Computed values

La2Pd2Ge, (100) film, about 11 Å thick (on the ordered crystal's own axes); GGA-PBEsol; density of states within about 0.2 eV of the Fermi energy: 0.545 states/eV per atom
(10-10) Fe3As surface in P6_3/mmc, hexagonal, film 4.3 angstroms in thickness; r²SCAN; density of states within about 0.2 eV of the Fermi energy: 0.593 states/eV per atom; near-EF spin polarization: -16.82 %; maximum site-projected spin moment: 2.862 μ_B
ScZnIn2 in Cmcm; HSE; density of states within about 0.2 eV of the Fermi energy: 0.276 states/eV per atom
(110) Rb4Hg2O surface in C2/m, monoclinic, film 4.1 angstroms in thickness; LDA; density of states within about 0.2 eV of the Fermi energy: 0.625 states/eV per atom